{"formula": "Mn3RhPt4", "sg": "No. 65", "xc": "r²SCAN with spin-orbit coupling, self-consistent", "K (self-consistent r2SCAN+SOC) [MJ/m³]": 1.45, "MCA energy per magnetic atom calculated self-consistently with r²SCAN [meV]": 0.352}
{"formula": "LiMnBi", "sg": "No. 129", "xc": "r²SCAN with spin-orbit coupling, self-consistent", "K (self-consistent r2SCAN+SOC) [MJ/m³]": 6.33, "MCA energy per magnetic atom calculated self-consistently with r²SCAN [meV]": 2.644}
{"formula": "VCo2IrH", "sg": "No. 131", "xc": "r²SCAN with spin-orbit coupling, self-consistent", "K (self-consistent r2SCAN+SOC) [MJ/m³]": 1.43, "MCA energy per magnetic atom calculated self-consistently with r²SCAN [meV]": 0.150}
{"formula": "RbRuBr6", "sg": "No. 166", "xc": "r²SCAN with spin-orbit coupling, self-consistent", "K (self-consistent r2SCAN+SOC) [MJ/m³]": 1.75, "MCA energy per magnetic atom calculated self-consistently with r²SCAN [meV]": 2.685}
{"formula": "Cs2FeAuF6", "sg": "No. 123", "xc": "r²SCAN with spin-orbit coupling, self-consistent", "K (self-consistent r2SCAN+SOC) [MJ/m³]": -0.13, "MCA energy per magnetic atom calculated self-consistently with r²SCAN [meV]": -0.147}
{"formula": "K3Mn2OsH9", "sg": "R-3m", "xc": "r²SCAN with spin-orbit coupling, self-consistent", "K (self-consistent r2SCAN+SOC) [MJ/m³]": -3.09, "MCA energy per magnetic atom calculated self-consistently with r²SCAN [meV]": -1.906}
{"formula": "CoIr", "sg": "No. 123", "xc": "r²SCAN with spin-orbit coupling, self-consistent", "K (self-consistent r2SCAN+SOC) [MJ/m³]": 6.90, "MCA energy per magnetic atom calculated self-consistently with r²SCAN [meV]": 1.087}